## amorphous InGaZnO4 of low density (5.24 g/cm³), O atom (neighbours Ga at 1.87 Å (which has 4 O), Zn at 1.96 Å (4 O), In at 2.04 Å (5 O)), defect-free, quenched sample 3
r2SCAN ΔSCF results
remark: not checked against measurements; a learned potential made the glass
O 1s core-level shift (CLS) from the mean O binding energy in the pristine film: 0.01 eV